Simulation summary

HSE06 predicts that hydrogen at an interstitial site neighboring a vacancy on the nitrogen sublattice in GaN (charge +1, spin 1/2, about Cs symmetry, nucleus: Ga with 3 N at 1.91 to 1.95 Å, with the most spin, mean of 2 alike) (remark: this charge is never the stable one; the isotropic part lacks core polarization) has a principal ⁶⁹Ga hyperfine value (smallest in size) of 710 MHz, a principal ⁶⁹Ga hyperfine value (middle in size) of 712 MHz and a principal ⁶⁹Ga hyperfine value (largest in size) of 870 MHz. HSE06 gives As on O's site in beta-Ga2O3 (C2/m) (charge 0, spin 1/2, on the O site with 3 Ga at a mean 1.91 Å, about Cs symmetry, nucleus: Ga with 3 O at 1.83 to 1.84 Å and 1 As at 2.26 Å, 2.26 Å from the atom with the most spin) (remark: this charge is never the stable one; the isotropic part lacks core polarization) a principal ⁶⁹Ga hyperfine value (smallest in size) of -50.0 MHz, a principal ⁶⁹Ga hyperfine value (middle in size) of -59.5 MHz and a principal ⁶⁹Ga hyperfine value (largest in size) of -63.1 MHz.